Calculated properties

BaSrCr2O8 [R-3], mobile electrons | r²SCAN + spin-orbit coupling (remark: The electrons are so heavy that they may hop rather than move in bands, which the calculation assumes) | Seebeck coefficient at 600 K and a carrier concentration of 1e+18 cm⁻³: -875 μV K⁻¹ | Seebeck coefficient at 600 K and a carrier concentration of 1e+19 cm⁻³: -677 μV K⁻¹ | Seebeck coefficient at 600 K and a carrier concentration of 1e+20 cm⁻³: -478 μV K⁻¹ | Seebeck coefficient at 600 K and a carrier concentration of 1e+21 cm⁻³: -279 μV K⁻¹
Cs2UO2Br4 [P2_1/c], mobile electrons | HSE06 + spin-orbit coupling (remark: The electrons are so heavy that they may hop rather than move in bands, which the calculation assumes) | Seebeck coefficient at 300 K and a carrier concentration of 1e+18 cm⁻³: -755 μV K⁻¹ | Seebeck coefficient at 300 K and a carrier concentration of 1e+19 cm⁻³: -557 μV K⁻¹ | Seebeck coefficient at 300 K and a carrier concentration of 1e+20 cm⁻³: -357 μV K⁻¹ | Seebeck coefficient at 300 K and a carrier concentration of 1e+21 cm⁻³: -148 μV K⁻¹